1. Ru(CH$_{2}$CHCHCH$_{2}$)(CO)$_{3}$* dissociation to Ru(CH$_{2}$CHCHCH)(CO)$_{3}$* + H* on CO/Ru(0001) with 7.5 CO species/nm², 1.59 nm² cell: rev-vdW-DF2 d(C–H) at the transition state for the bond being cleaved 1.66 Å, abs(ν$_{imag}$) at the TS, rigid slab 701 cm⁻¹, Bader charge on the adsorbate in the transition state (net) -0.81 e, zero-point energy correction to the forward activation energy -0.19 eV
2. monoclinic (P21/c) HfO2 with Ti on 6.25% of the cation sites, clamped to the polar phase's (001) plane at +1% biaxial strain, in its own lowest orientation, one quasi-random Hf30Ti2O64 cell: DFT (LDA) (remark: not checked against measurements) energy above the polar Pca2_1 film -52.2 meV per formula unit
3. α-aluminum oxide, C dopant on an O site adjacent to a Si dopant on an Al site, charge -3, atom: Si with 1 C at 1.70 Å and 2 O at 1.80 Å, part of the defect: DFT-r2SCAN net Bader charge on Si in the ground state 1.61 e
4. Pd in place of one Ir atom 0.7 Å below the stepped Ir(211) surface: r²SCAN+rVV10 on rescaled rev-vdW-DF2 geometries (remark: the same calculation in rev-vdW-DF2 missed its lab check on pure metals) Pd-for-Ir substitution energy vs. solid palladium and iridium 0.01 eV, impurity segregation energy, E(this site) − E(same site type 4.6 Å deep) -0.45 eV